We ran r²SCAN ΔSCF on r²SCAN+rVV10 geometries on a surface Si atom (bonded to 3 O, and to Si of the adsorbate; 3.3 Å below the adsorbate-free surface's top heavy atom) beside reacted SiCl2 (inserted into a surface Si-O bond) on OH-terminated amorphous SiO2 (4.1 OH nm⁻²) (surface concentration Γ = 0.69 nm⁻²) (remark: its lab check passed, but had no case like this; one small patch, and a learned potential made the glass; the surface is metastable, as it has a lower form; other products may be lower) and found that its core-level Si 2p3/2 binding energy (from the vacuum level of the adsorbate-free surface, calibrated to one measured line) is 108.23 eV, its core-level Si 2p3/2 binding-energy shift (relative to the substrate's own line) is -0.63 eV, its initial-state part of the Si 2p3/2 shift (relative to the substrate's own line) is -0.15 eV and its final-state (screening) part of the Si 2p3/2 shift (relative to the substrate's own line) is -0.48 eV. When a surface Si atom (bonded to Cl and 2 Si, and to C of the adsorbate; 1.8 Å below the adsorbate-free surface's top heavy atom; one of 2 alike) beside reacted C2H4 (inserted into a surface Si-Si bond) on Cl/Si(100)-(2×1) (1 ML, one Cl per dimer atom) (surface concentration Γ = 0.85 nm⁻²) is calculated with PBEsol ΔSCF on r²SCAN+rVV10 geometries (remark: other products may be lower), the core-level Si 2p3/2 binding energy (from the vacuum level of the adsorbate-free surface, calibrated to one measured line) is 105.82 eV and the core-level Si 2p3/2 binding-energy shift (relative to the substrate's own line) is 0.81 eV. We ran PBEsol ΔSCF on r²SCAN+rVV10 geometries on a Si atom (in F3Si; bonded to 3 F, and to Mo of the surface) of reacted SiF4 (split into F3Si (on Mo) and F (on Mo)) on Mo(110) (clean surface) (surface concentration Γ = 0.89 nm⁻²) (remark: its lab check passed, but had no case like this; other products may be lower) and found that its core-level Si 2p3/2 binding energy (from the Fermi level, calibrated to one measured line) is 101.72 eV. When a surface Si atom (bonded to 2 Si and 4 Ti, and to In of the adsorbate; level with the adsorbate-free surface's top heavy atom; one of 2 alike) beside reacted InMe3 (split into C2H6In (on Si and Ti) and CH3 (on Si)) on bare C54-TiSi2(001) (coverage 0.64 per nm²) is calculated with PBEsol ΔSCF on r²SCAN+rVV10 geometries (remark: its lab check passed, but had no case like this; the thin slab distorts; the surface is metastable, as it has a lower form; other products may be lower), the core-level Si 2p3/2 binding energy (from the Fermi level, calibrated to one measured line) is 99.23 eV and the core-level Si 2p3/2 binding-energy shift (relative to the substrate's own line) is 0.08 eV. We ran RPBE ΔSCF on r²SCAN+rVV10 geometries on a surface Si atom (bonded to 4 Ni, and to Si of the adsorbate; 0.1 Å above the adsorbate-free surface's top heavy atom) beside reacted SiH(NMe2)3 (split into C6H18N3Si (on Si) and H (on Ni)) on clean NiSi(010) surface (indexed in Pnma with b as the shortest axis) (surface concentration Γ = 0.89 nm⁻²) (remark: its lab check passed, but had no case like this; the thin slab distorts; the surface is metastable, as it has a lower form; other products may be lower) and found that its core-level Si 2p3/2 binding energy (from the Fermi level, calibrated to one measured line) is 99.31 eV and its core-level Si 2p3/2 binding-energy shift (relative to the substrate's own line) is -0.37 eV. We ran r²SCAN ΔSCF on r²SCAN+rVV10 geometries on a surface Si atom (bonded to 4 Co and 2 Si, and to O of the adsorbate; 3.1 Å below the adsorbate-free surface's top heavy atom) beside reacted O3 (split into 2 × O (on Si) and O (on Co and Si)) on clean Si-Co-Si trilayer-terminated CoSi2(111) (surface concentration Γ = 0.91 nm⁻²) (remark: its lab check passed, but had no case like this; other products may be lower) and found that its core-level Si 2p3/2 binding energy (from the Fermi level, calibrated to one measured line) is 100.08 eV, its core-level Si 2p3/2 binding-energy shift (relative to the substrate's own line) is 0.69 eV, its initial-state part of the Si 2p3/2 shift (relative to the substrate's own line) is 0.55 eV and its final-state (screening) part of the Si 2p3/2 shift (relative to the substrate's own line) is 0.14 eV. When a surface Si atom (bonded to H and 3 N; 0.1 Å below the surface's top heavy atom; one of 9 alike) of β-Si3N4(0001) with 6.0 Si-H and 6.0 NH per nm² is calculated with r²SCAN ΔSCF on r²SCAN+rVV10 geometries (remark: its lab check passed, but had no case like this), the core-level Si 2p3/2 binding energy (from the vacuum level, calibrated to one measured line) is 105.55 eV, the core-level Si 2p3/2 binding-energy shift (relative to the substrate's own line) is -0.07 eV, the initial-state part of the Si 2p3/2 shift (relative to the substrate's own line) is -0.29 eV and the final-state (screening) part of the Si 2p3/2 shift (relative to the substrate's own line) is 0.22 eV. When a surface Si atom (bonded to Si and 2 Ge, and to C of the adsorbate; level with the adsorbate-free surface's top heavy atom) beside reacted C2H4 (turned into C2H5 (with H from the slab, on Si)) on Si0.5Ge0.5(100)-2×1 with 1 ML of H (one on every dimer atom) (surface concentration Γ = 0.82 nm⁻²) is calculated with HSE06 ΔSCF on r²SCAN+rVV10 geometries (remark: one random arrangement of the alloy; other products may be lower), the core-level Si 2p3/2 binding energy (from the vacuum level of the adsorbate-free surface, calibrated to one measured line) is 104.17 eV and the core-level Si 2p3/2 binding-energy shift (relative to the substrate's own line) is 0.17 eV.